First-principles data

According to r2SCAN ΔSCF on r2SCAN+rVV10 geometries, an As atom (bonded to 3 H, and to Ru of the surface) of intact adsorbed AsH3 on clean Ru(0001) (surface coverage 0.99 nm⁻²) (remark: its lab check passed, but had no case like this; its calibration, in a metal, may not carry over; at best metastable, as a reacted form is lower) has an E_B(As 3d5/2) (E_F = 0, calibrated to one experimental line) of 42.47 eV. At the r2SCAN + Boltzmann transport with a constant relaxation time level, YRu3B2 (P6/mmm) (after r2SCAN structural relaxation) (remark: this method missed its lab check on Hall coefficients for a constant mean free path) shows an ordinary Hall coefficient R_0 at 295 K in a weak field parallel to a (negative for electron-like carriers) of 1.68 ×10⁻¹⁰ m³/C, an ordinary part of the weak-field Hall coefficient at 295 K for H//c (R_H < 0 if electron-like) of 0.468 ×10⁻¹⁰ m³/C and a direction-averaged initial slope dρ_H/dB of the ordinary Hall resistivity at 295 K (negative if electron-like) of 1.27 ×10⁻¹⁰ m³/C. At the PBE0-D3(BJ) level, the gas-phase reaction ZnH2 + NH3 → ZnH(NH2) + H2 (remark: not checked against measurements; the barrier from the reactants' complex may be much higher) shows a Δ‡H (one step, 298 K, from separated reactants) of 89.0 kJ mol⁻¹ and a single-step activation entropy from isolated reactants at T = 298 K, p = 1 bar of -113 J/(mol K). According to PW6B95-D3(BJ)//ωB97X-D3(BJ), the gas-phase ligand exchange Ir(acac)(cod) + BH3 → IrH(cod) + BH2OC(CH3)(CHC(CH3)(O)) (acac: acetylacetonate, cod: 1,5-cyclooctadiene) (remark: not checked against measurements) has a TS enthalpy at 298 K relative to separated reactants (singlet pathway, step 2 of 2) of -54.3 kJ mol⁻¹. At the harmonic transition-state theory on RPBE//rev-vdW-DF2 level, the dissociation of adsorbed CO into C and O adatoms on Mo(110) with 8.9 preadsorbed C atoms per nm² (A = 1.12 nm²) (remark: the surface itself rearranges; the layer rearranges into a higher form than its reference, and a lower one may exist; the layer has a lower arrangement that the search missed; may include a further rebuilding of the surface) shows a log10 of the forward rate constant in s⁻¹ at 200 °C of 5.1, a log10 of the forward rate constant in s⁻¹ at 300 °C of 6.5, a log10 of the forward rate constant in s⁻¹ at 400 °C of 7.4 and a log10(k_rev/s⁻¹) at 300 °C, per site at unit coverages of -6.2. At the LAK on r2SCAN geometries level, an O atom (bonded to 2 In and 1 Zn; 3.18 Å from the defect) at interstitial H (charge -1; as a hydroxyl; nearest metals Zn at 2.6 Å, In at 2.8 Å, In at 2.9 Å, In at 3.1 Å and In at 3.1 Å) in amorphous In-Ga-Zn oxide (In:Ga:Zn = 5:1:3) (remark: such values missed their lab check; a learned potential made the glass; metals trap two of the electrons, and in HSE06 such forms are almost never as stable as charge +1; includes a lasting rearrangement of the glass) shows a ¹⁷O quadrupolar coupling constant C_Q of 4.69 MHz. At the transition-state theory on rev-vdW-DF2//r2SCAN+rVV10 level, tricarbonyl(1,3-cyclohexadiene)ruthenium adsorbed on a full inhibitor layer of acetic acid (bound by AcOH → C2H3O2* + ½ H2; 5.6 per nm²) on clean (100) surface of TiN (1.78 nm² slab cell, gas phase at 10 Pa) (remark: not checked against measurements; its electronic state is in doubt; with estimated vibrations) shows a base-10 logarithm of the equilibrium fractional coverage of the intact adsorbate at 250 °C, without reactions of -12.2. At the ωB97M-V//ωB97X-D3(BJ) level, gaseous GaMe2(acac) (name: (acetylacetonato)dimethylgallium) (remark: not checked against measurements) shows a vertical ionization potential of 8.57 eV, an IP_ad of 8.19 eV, an EA_adiab of 0.34 eV and a vertical detachment energy (VDE) of the anion of 0.70 eV. At the r2SCAN level, a Ga atom (bonded to 4 O; 2.84 Å from the defect) at an O vacancy (charge 0; the missing O was bonded to 2 Ga and 1 Zn; nearest metals Ga at 1.1 Å, Zn at 2.1 Å, Ga at 2.8 Å, Ga at 3.0 Å and Ga at 3.2 Å) in amorphous InGaZnO4 (remark: such values missed their lab check; a learned potential made the glass) shows a ⁷¹Ga C_Q of 29.7 MHz and an asymmetry parameter η of the electric field gradient tensor of 0.07. At the LAK on r2SCAN geometries level, a Zn atom (neighbours O at 1.96, 1.97, 2.06 and 2.31 Å; H at 1.73 Å; nearest metal Zn at 2.67 Å; 1.73 Å from the defect) at interstitial H (charge 0; as H on metal; nearest metals Zn at 1.7 Å, Zn at 1.7 Å, Zn at 2.6 Å, Zn at 2.8 Å and Zn at 2.9 Å) in indium zinc oxide (amorphous, 1 In per 5 Zn) (remark: a learned potential made the glass; the isotropic part lacks core polarization; this form is never the stable one in HSE06) shows a ⁶⁷Zn isotropic hyperfine parameter A_iso of -29.2 MHz, a principal value of A(⁶⁷Zn) with the smallest magnitude of -13.8 MHz, a ⁶⁷Zn hyperfine coupling A_yy (intermediate-magnitude principal value) of -33.1 MHz and a ⁶⁷Zn hyperfine coupling A_zz (largest-magnitude principal value) of -40.7 MHz. According to LAK + Landauer transport, S on the Al site at the (112)[1-10] symmetric tilt grain boundary of θ-CuAl2 (with 1.21 solute atoms per square nanometre) (remark: the same calculation in r2SCAN missed its lab check on pure metals' clean boundaries; may include another fault beside the boundary; a lower structure may exist; may not be converged) has a solute-induced increase in specific grain boundary resistance of 0.179 fΩ m², a resistance-area product of 0.791 fΩ m², an average probability of electron reflection of 43.5 % and a Landauer–Büttiker conductance per unit area of 0.5503 ×10¹⁵ S/m². According to r2SCAN, Y substituting for Rh at an intrinsic stacking fault (ISF) on (111) in Rh (rhodium) (Fm-3m) (remark: not checked against measurements) has a ΔE_seg (site adjacent to the fault plane, nearest position, negative = segregation favored) of -0.252 eV. According to RPBE, a single Mo adatom on the Ta_0.75W_0.25 top layer of Ta(110) (remark: the same calculation in r2SCAN+rVV10 missed its lab check on metal adatoms; the added element's arrangement is assumed) has an E_ads (vs. isolated atom, negative = bound) of -5.019 eV. At the PBEsol level, Ba-deficient perovskite BaTiO3 with 1 Ba-site vacancy and 2 Ba-site La per 8 f.u. (stress-free monoclinic Cm phase, most stable ordering found, pseudocubic frame with a ≤ b ≤ c) (remark: not checked against measurements; functionals disagree on how polar it is; includes local shifts around the defects) shows a mean Ti polar displacement ⟨u_a⟩ of 0.064 Å, an avg. Ti polar shift ∥ b of 0.071 Å and an avg. Ti polar shift ∥ c of 0.071 Å. At the r2SCAN-D4//ωB97X-D3(BJ) level, the Zr(O)H + H⁺ + 2e⁻ channel in the electron ionization of gas-phase Zr(O)H2 (remark: not checked against measurements) shows a thermodynamic threshold (T = 0 K) of 16.45 eV. According to CCSD(T)//PBE0-D3(BJ), the gas-phase reaction Al(N(CH3)2)2(CH3) → AlH(N(CH3)2)(CH3) + CH3NCH2 (remark: the same calculation in ωB97M-V missed its lab check) has a reaction enthalpy Δ_rH at T = 298 K of 164.8 kJ mol⁻¹.